First-principles data

Pt1 Rb2 Se2 (space group #71), for T = 300 K by r²SCAN+rVV10 => median speed (heat carriers along the best direction) 1.9 km/s, median lifetime (heat carriers along the best direction) 7.5 ps
Ge1 O8 Sr1 V2 (space group #15) by r2SCAN => highest mode slope 1.5 cm-1/GPa, highest mode Gruneisen parameter 0.10, least Gruneisen parameter of modes from 50 cm-1 0.02, bulk modulus 66 GPa